Formula, Space group, System, Functional, Remark, Result
ScCr2Ga4, I4/mmm, "(101) slab, 7.8 Å film", SOGGA, doubtful, calculated electronic band gap 0.00 eV
MgZr2In, I4/mmm, -, r2SCAN, -, "near-Fermi-level density of states (DOS, window half-width ≈ 0.4 eV) 0.846 states/eV per atom"